formula; space group; case; method; remark; result
missing oxygen atom with 2 added hydrogen atoms near the interface of o-Hf0.5Zr0.5O2(100) on a-SiO2; -; located 5.9 Å inside the orthorhombic Hf0.5Zr0.5O2 layer from interface 1; TASK; "one site in one model; a metastable level in HSE06; the passivant doesn't stay bonded at the defect; the same calculation in HSE06 missed its lab check"; "(+4/+3) charge transition level above the VBM of orthorhombic Hf0.5Zr0.5O2 3.10 eV; (+3/+2) charge transition level above the VBM of orthorhombic Hf0.5Zr0.5O2 0.63 eV"
β-gallia; -; Be-Ti pair (Be_Ga–Ti_Ga), charge 0, on the Ga site with 4 O at 1.84 to 1.87 Å and the Ga site with 6 O at 1.94 to 2.08 Å, atom: O with 1 Ti at 1.81 Å, 1 Be at 1.87 Å and 1 Ga at 2.03 Å, 1.8 Å from the defect; r2SCAN; -; "net Bader charge on O in the ground state -1.24 e; Δq_Bader(O) relative to the pristine bulk 0.06 e"
(Sr, Sn)-codoped w-AlN with Sr on 25% and Sn on 25% of cation sites; -; single-domain, fully relaxed Al24Sr12Sn12N48 supercell, one special quasi-random structure; HSE06; not checked against measurements; "C11 188 GPa; C12 92 GPa; C13 79 GPa; C33 204 GPa; C44 58 GPa"
additional O atom in a-WSi2; -; single periodic cell, highest barrier point of the easiest cell-spanning diffusion path, surrounded by Si at 1.71 Å, Si at 1.97 Å, W at 2.24 Å, static energies without ZPE; r2SCAN; "not checked against measurements; the glass itself settled at a saddle, which makes this unsure; for H in metallic glasses such barriers are mostly above the measured ones; a learned potential made the glass"; Ea,perm (per atom, vs. triplet O2 gas) -0.31 eV
aqueous [Mn(C3H2O4)2(H2O)2]²⁻; -; "octahedral, sextet, ligand bound by 4 carboxyl O; ligand, in any protonation state: malonate"; B3LYP-D4/C-PCM with no outer waters; -; "distance from the most positive H to its bonded O atom 0.970 angstrom; ZPE 405.5 kJ/mol; CN(Mn) 6"
H-covered Ge(001)-2×1; -; "reaction Si3H8(g) + H* → Si2H5* + SiH4(g) (exchange with a surface group; the molecule's Si atom gives one of its own H atoms to the leaving group, and takes the surface's) at a surface Sn atom next to Ge, surface cell area 2.56 nm²"; r²SCAN+rVV10; -; "product-state bond length of the newly formed Si–Sn bond 2.57 angstrom; product-state bond length of the newly formed Si–H bond 1.49 angstrom"
bare Pd(111) slab; -; "N atom (in C6H18N3Si; bonded to 2 C and Si) of reacted SiH(NMe2)3 (split into C6H18N3Si (on Pd) and H (on Pd)), adsorbed at an areal density of 0.95/nm²"; r²SCAN ΔSCF on r²SCAN+rVV10 geometries; "its lab check passed, but had no case like this; other products may be lower"; N 1s core-level binding energy relative to EF (calibrated against one experimental peak) 398.25 eV
diamond (carbon); -; Zn substitutional (Zn_C), net magnetization 3 μB (q = +1), 2 μB (q = 0); HSE06; "the spin is unsure; such values missed their lab check"; "photoluminescence linewidth at 0 K for recombination of a conduction-band electron with the defect in charge state +1 0.26 eV; emission linewidth at 0 K for hole capture by the 0 charge state 0.26 eV"
hafnium mononitride; Fm-3m; Rh interstitial (Rh_i); r2SCAN; "not checked against measurements; it pushes an atom of N off its site"; solution energy of Rh relative to bulk Rh 8.14 eV
Ru2Al3; I4/mmm; freestanding 0.71 nm thick membrane with (001) surface orientation, made, 5-atomic-layer slab, both surfaces Al-terminated, unrelaxed spacing of 1.26 Å to the subsurface Ru layer, T = 300 K, transport along [110]; PBEsol + non-self-consistent spin-orbit coupling on rescaled r²SCAN geometries; not checked against measurements; "width-normalized ballistic conductance at ΔEF = -0.2 eV 5.30 G₀/nm; width-normalized ballistic conductance at ΔEF = -0.1 eV 4.58 G₀/nm; width-normalized ballistic conductance at ΔEF = +0.1 eV 3.99 G₀/nm; width-normalized ballistic conductance at ΔEF = +0.2 eV 3.74 G₀/nm"
Pd_5 on OH-covered monoclinic HfO2(-111) (terminal OH: 2.3 nm⁻², bridging OH: 2.3 nm⁻²); -; lowest-lying isomer found, unreacted with the support; PBEsol; "the same calculation in r2SCAN+rVV10 missed its lab check; may include a change of the surface itself; a cluster reacted with the surface in this method"; E_(N−1) + E1 − EN (adsorbed clusters and isolated adatom) 0.56 eV
wurtzite aluminum nitride; -; Si-N pair (Si_Al–N_i), charge 0, Cs symmetry, local vibrational mode: the highest of 2, an asymmetric N-N-Si stretch; PBEsol at r²SCAN's lattice; -; mode frequency (harmonic) 1198 1/cm
free-standing wurtzite (P6_3mc) ZnO(11-20) slab with 10 cation layers; -; 1 O per face in a 29 Å² surface unit cell, each replaced with 2 Cl; r²SCAN+rVV10; "not checked against measurements; rough"; energy of an S = 1 state with respect to the S = 0 state 2.9 eV
H_i in a-SnO2; -; mean across sites; DD-PBE0 + transition-state theory with r²SCAN prefactors; "a learned potential made the glass; not checked against measurements; only 4 of 18 sites gave a value; in r2SCAN it would probably ionise first at some sites; a larger cell would probably lower r2SCAN's barrier at some sites"; "log10 of the hop rate (s⁻¹) for the lowest-barrier jump of metal-bound H to form a hydroxyl, charge state -1, 100 °C 4.0; log10 of the hop rate (s⁻¹) for the lowest-barrier jump of metal-bound H to form a hydroxyl, charge state -1, 250 °C 6.7; log10 of the hop rate (s⁻¹) for the lowest-barrier jump of metal-bound H to form a hydroxyl, charge state -1, 400 °C 8.2"
first transition state in the aqueous cleavage of the Si-N bond of Si(OH)F2-NHSiH3 (a cluster model of silicon nitride) by F⁻ with NH4⁺; -; "3 further explicit waters, etchant at 1 mol/L, its parts already together, associative path; at this point: Si-F forms"; ωB97M-V/SMD//B3LYP-D4; -; "Wiberg index of the scissile Si–N bond to the leaving group 0.80; central Si atomic charge (IAO) 1.96 e; IAO atomic charge on the departing N atom -1.21 e; Wiberg bond order of the Si–F bond being formed 0.15"
B-tantalum(V) oxide; -; Fe at the Ta position (Fe_Ta); DD-RSH-CAM; this method missed its lab check on levels; "zero-phonon energy for electron capture at a centre of charge -1 3.56 eV; structural relaxation energy after a defect of charge -1 captures an electron 1.75 eV; average phonon energy for electron capture in charge state -1 51 meV; lower-bound Huang-Rhys factor for capture of an electron by the defect with charge -1 34.6; classical energy barrier to non-radiative electron capture by the defect in charge state -1 0.47 eV; Eem (radiative e⁻ capture, initial charge -1) 1.81 eV"
ordered Mg0.75Cd0.25Te; P-43m; Co interstitial (Co_i), chemically ordered alloy; DD-RSH-CAM; "a lower state may be missing; this method missed its lab check on levels"; "E_ZPL (hole capture, initial charge +1) 2.00 eV; E_rel (h⁺ capture at q = +1) 0.32 eV; mean energy of the phonons coupled to hole capture by a centre of charge +1 25 meV; lower-bound Huang-Rhys factor for capture of a hole by the defect with charge +1 12.9; classical NMP hole-capture barrier (initial charge state +1) 2.18 eV; luminescence band maximum for radiative capture of a hole by the defect with charge +1 1.68 eV"
0.5 ML O(3-fold hollow)/Mo(110)-(2×1); -; "C atom (in C4H10O3P; bonded to 3 H and C) of reacted BuPO3H2 (split into C4H10O3P (on Mo) and H (on O)), adsorbed at an areal density of 0.55/nm²"; PBEsol ΔSCF on r²SCAN+rVV10 geometries; "not checked against measurements; other products may be lower; the hole is probably overscreened in this small cell"; core-level C 1s binding-energy shift (relative to C bonded to 3 H and C in gaseous BuPO3H2, after adding the adsorbate-free surface's work function) -0.45 eV
H-terminated Si(100)-(2×1) (one H per dimer atom); -; "C atom (in C5H7CuO2; bonded to 3 H and C; one of 2 alike) of the adsorbed product of the step Si-H* + Cu(acac)2 → Si-Cu(acac)* + Hacac, adsorbed at an areal density of 0.85/nm²"; HSE06 ΔSCF on r²SCAN+rVV10 geometries; "its lab check passed, but had no case like this; the product may have lower forms"; C 1s binding energy (referenced to the vacuum level of the adsorbate-free surface, calibrated to one measured line) 289.66 eV
the gas-phase ligand exchange ReCl5 + AlI3 → ReCl4I + AlClI2; -; -; PW6B95-D3(BJ)//ωB97X-D3(BJ); "not checked against measurements; strong spin-orbit coupling is left out"; enthalpy of reaction at 298 K -27.3 kJ/mol
monoclinic zirconium oxide; P21/c; Sc-Ta pair (Sc_Zr–Ta_Zr), charge -1, spin 1/2, about C1 symmetry, nucleus: Sc with 7 O at 2.07 to 2.36 Å, part of the defect, 3.27 Å from the atom with the most spin; r²SCAN on HSE06 geometries; not checked against measurements; CQ(⁴⁵Sc) -9.80 MHz
rock salt ZnO with Mn on 8.33% of the cation sites; -; stress-free, one quasi-random Zn44Mn4O48 cell; r²SCAN+rVV10; not checked against measurements; lattice constant a 4.268 angstrom
alpha-cristobalite SiO2 (101) surface, single silanol coverage 4.9 /nm²; -; "reaction O-SiMe3* + OH → O-SiMe2(OH)* + Me (ligand's substitution by a radical; following O-H* + SiMe3(NMe2) → O-SiMe3* + HNMe2; the grafted Si is bonded to one O of the surface), surface cell area 1.63 nm²"; ωB97M-V//r²SCAN+rVV10; "not checked against measurements; a barrierless path may exist; other bonds change too"; activation barrier relative to an intermediate 1.24 eV
a-In–Ga–Zn–O with cation ratio In:Ga:Zn = 5:1:6; -; O atom (bonded to 4 Zn at 1.91 to 2.00 Å), quenched structure 7, no defects; HSE06 on r²SCAN geometries; "such values missed their lab check; a learned potential made the glass"; ¹⁷O C_Q -2.15 MHz